Crystal & Space group & System & Theory & n-type conductivity mass at 300 K and a doping level of 10²⁰ cm⁻³ [m₀] & Fermi surface complexity factor at 300 K for an electron concentration of 10²⁰ cm⁻³ & Maximum n-type power factor along the best axis at 300 K (τ = 10 fs) [μW/(cm K²)] & Hole conductivity effective mass m*_c (p = 10²⁰ cm⁻³, T = 300 K) [m₀] & Fermi surface complexity factor at 300 K for a hole concentration of 10²⁰ cm⁻³ & Maximum p-type power factor along the best axis at 300 K (τ = 10 fs) [μW/(cm K²)] \\
\hline
CaBaGe & P4/nmm, no. 129 & temperature: 300, doping: 20 & r²SCAN & 0.36 & 1.0 & 3.5 & 1.11 & 1.1 & 8.3 \\
PtNa2H6 & Fm-3m, no. 225 & temperature: 300, doping: 20 & r²SCAN & 0.44 & 2.9 & 8.3 & 1.37 & 5.6 & 31.8 \\